{"formula": "NaInSb", "sg": "P1", "case": "substitutional Sn on the Sb site (SnSb) (8-fold site), 1-in-12 replacement", "xc": "HSE", "ΔE_sub [eV]": 0.9}
{"formula": "AuAs2F12", "sg": "P-1", "case": "substitutional Se on the F site (SeF) (site 5 of 6), 1-in-24 replacement", "xc": "rVV10", "ΔE_sub [eV]": 2.3}
{"formula": "Sr2Ag3ZnAl4", "sg": "C222", "case": "substitutional Au on the Ag site (AuAg) (4-fold site), 1-in-9 replacement", "xc": "vdW-DF2", "remark": "doubtful: it includes the strain energy of another functional's geometry", "ΔE_sub [eV]": -0.9}
{"formula": "TiMo2Se6", "sg": "P3m1", "case": "substitutional As on the Se site (AsSe) (site 6 of 6), 1-in-24 replacement", "xc": "mBEEF", "remark": "doubtful: it includes the strain energy of another functional's geometry", "ΔE_sub [eV]": 1.5}